First-principles data

crystal, space group, theory, remark, result
Ta2Nb2MoP5, P-6m2, PBEsol, -, single-crystal elastic constant C33 441.8 GPa; single-crystal elastic constant C44 202.7 GPa; VRH Poisson's ratio 0.240; longitudinal sound velocity v_l (polycrystalline) 6.704 km s⁻¹; polycrystalline shear wave velocity 3.923 km s⁻¹; θ_D from elastic constants 522.4 K
BiAsSe3, R3m, r2SCAN+D3(BJ), -, electron band mass 0.22 m0
CoRh2Au, I-4m2, SevenNet-l3i5 (machine-learned potential), -, lowest zone-center optical phonon frequency (negative if imaginary) 68.58 1/cm
Zn4SSeTe2, Cm, Stillinger-Weber (force field), -, lowest zone-center optical phonon frequency (negative if imaginary) 78.94 1/cm
Rb2AuCuTe2, C2/m, PBEsol+D3(BJ), -, electron band mass 0.25 m0
Cd2SnSe2Te, C2/m, r2SCAN+SOC, -, average DOS within approximately ±0.4 eV of the Fermi level 0.148 states/eV per atom
ordered Tl2PtSTe0.5Se0.5, Cm, PET-OMAD-S (machine-learned potential), without LO-TO splitting, highest phonon wavenumber at q = 0 (without LO–TO splitting) 306 1/cm
MgCu2Ga, Fm-3m, PBEsol, -, single-crystal elastic constant C44 71.80 GPa; VRH Poisson's ratio 0.333; longitudinal sound velocity v_l (polycrystalline) 4.816 km s⁻¹; polycrystalline shear wave velocity 2.411 km s⁻¹; θ_D from elastic constants 336.9 K
SrCaNI, R-3m, PET-OMAD-S+D3(BJ) (machine-learned potential), -, single-crystal elastic constant C44 35.09 GPa; VRH Poisson's ratio 0.233; longitudinal sound velocity v_l (polycrystalline) 4.617 km s⁻¹; polycrystalline shear wave velocity 2.724 km s⁻¹; θ_D from elastic constants 316.4 K
MnNiIrSn, Pmmm, PBEsol, -, K_0 191 GPa
CoTeI, Pmmn, PBEsol+DMFT, -, largest local d moment surviving at long times in the paramagnet 0.209 μB; largest instantaneous d-electron local moment 1.357 μB; quasiparticle mass enhancement factor m*/m_b 1.540
Ca2AgAs, Fm-3m, PBEsol, -, computed energy band gap 0.00 eV
CrMo2Rh6Pt3, C2/m, SevenNet-0 (machine-learned potential), -, K_0 242 GPa
CsNa2H3, Immm, MACE-MPA-0 (machine-learned potential), -, lowest zone-center optical phonon frequency (negative if imaginary) 73.74 1/cm
NaSnS2, R-3m, LDA, -, average DOS within approximately ±0.2 eV of the Fermi level 0.532 states/eV per atom; average v_F 3.579 10⁵ m/s
Ti3Mo2WB6, C2, MACE-MPA-0 (machine-learned potential), -, volume 10.4 Å3/atom
CsRb3K2Tl2Te4, Pm, HSE06, -, formation energy per atom -0.90 eV atom⁻¹
Na2CdSnO4, I-4, r²SCAN, -, volume 15.9 Å3/atom
YLuNbAsO8, I-4m2, LDA+U, -, volume 13.2 Å3/atom
ZrWS3Se, P3m1, r2SCAN+rVV10, -, lowest zone-center optical phonon frequency (negative if imaginary) 31.21 1/cm
SrCuAgGeS3Se, P1, PET-OMAD-S (machine-learned potential), -, volume 21.2 Å3/atom
ZnNiP, F-43m, HSE06, -, average DOS within approximately ±0.2 eV of the Fermi level 0.399 states/eV per atom; average v_F 7.499 10⁵ m/s
Ba2ScO3F, P4/nmm, SevenNet-l3i5 (machine-learned potential), -, K_0 77 GPa
Ni2CuAl, I-4m2, r²SCAN, -, phonon-limited basal-plane resistivity at 300 K 8.910 μΩ·cm; c-axis ρ_e-ph at 300 K 4.937 μΩ·cm; electron-phonon coupling constant λ 0.172; electronic mean free path at T = 300 K 13.41 nm